Zr5Si3 in I4/mcm
functional: r²SCAN
imaginary part of the interband dielectric function at 3 eV: 16
imaginary part of the interband dielectric function at 5 eV: 12

Sr2MgRh2 in P4/mbm
functional: r²SCAN
imaginary part of the interband dielectric function at 0.5 eV: 20
imaginary part of the interband dielectric function at 0.75 eV: 19
imaginary part of the interband dielectric function at 1 eV: 28
imaginary part of the interband dielectric function at 1.25 eV: 29
imaginary part of the interband dielectric function at 1.5 eV: 19
imaginary part of the interband dielectric function at 2 eV: 16

C54 titanium digermanide in Fddd
functional: r²SCAN
imaginary part of the interband dielectric function at 3 eV: 21
imaginary part of the interband dielectric function at 5 eV: 16

MgPdIr2O6 in Cmmm
functional: r²SCAN
imaginary part of the interband dielectric function at 3 eV: 6.6
imaginary part of the interband dielectric function at 5 eV: 5.2

PdAsS in P213
functional: r²SCAN
imaginary part of the interband dielectric function at 0.5 eV: 89
imaginary part of the interband dielectric function at 0.75 eV: 27
imaginary part of the interband dielectric function at 1 eV: 16
imaginary part of the interband dielectric function at 1.25 eV: 16
imaginary part of the interband dielectric function at 1.5 eV: 19
imaginary part of the interband dielectric function at 2 eV: 13

ordered RhSn0.5Si0.5 in P21/c
functional: r²SCAN
imaginary part of the interband dielectric function at 0.5 eV: 46
imaginary part of the interband dielectric function at 0.75 eV: 26
imaginary part of the interband dielectric function at 1 eV: 15
imaginary part of the interband dielectric function at 1.25 eV: 17
imaginary part of the interband dielectric function at 1.5 eV: 17
imaginary part of the interband dielectric function at 2 eV: 18

ThGa2 in P6/mmm
functional: r²SCAN
imaginary part of the interband dielectric function at 0.5 eV: 52
imaginary part of the interband dielectric function at 0.75 eV: 40
imaginary part of the interband dielectric function at 1 eV: 33
imaginary part of the interband dielectric function at 1.25 eV: 31
imaginary part of the interband dielectric function at 1.5 eV: 37
imaginary part of the interband dielectric function at 2 eV: 21

HfTaAl2 in P4/mmm
functional: r²SCAN
imaginary part of the interband dielectric function at 3 eV: 14
imaginary part of the interband dielectric function at 5 eV: 9.1